Calculated properties

r²SCAN-D4//ωB97X-D3(BJ) run on dissociative electron attachment to gas-phase AlClI yielding AlCl⁻ + I (remark: not checked against measurements) finished: 0 K thermochemical limit for the reaction = 1.59 eV
r²SCAN-D4//ωB97X-D3(BJ) run on the gas-phase dissociative ionization e⁻ + RhF(NH2) → RhF + NH2⁺ + 2 e⁻ (remark: not checked against measurements; a ground state's spin is unsure; an electronic state is unsure) finished: 0 K thermochemical limit for the reaction = 14.04 eV